- Nb5SnGe2 [Fmmm]: SOGGA density of states within about 0.4 eV of the Fermi energy 0.466 states/eV per atom